Simulation summary

crystal	method	remark	log10 of an upper bound on the high-pressure rate constant in s⁻¹ (200 °C)	log10 of an upper bound on the high-pressure rate constant in s⁻¹ (300 °C)	log10 of an upper bound on the high-pressure rate constant in s⁻¹ (400 °C)
gas-phase reaction [ZnMe(NEtMe)]2 → 2 ZnMe(NEtMe)	a collision-limit estimate on CCSD(T)//PBE0-D3(BJ)	not checked against measurements	3.1	6.0	8.0
gas-phase reaction GaMe2(NHEt) → GaMe2 + NHEt	a collision-limit estimate on PBE0-D3(BJ)	not checked against measurements	-19.1	-12.4	-7.7